{"compound": "trigonal Cd4Be2S3Se3", "space_group": "P3m1", "method": "MACE-MPA-0 (machine-learned potential)", "G_VRH [GPa]": 17.28, "Hill-averaged Young's modulus [GPa]": 46.94, "elastic constant C11 [GPa]": 70.55, "elastic constant C12 [GPa]": 45.42, "elastic constant C13 [GPa]": 37.90, "elastic constant C33 [GPa]": 121.4}
{"compound": "hexagonal Li2AgTaO4", "space_group": "P-6m2", "method": "PBEsol", "volume per atom [Å³ per atom]": 13}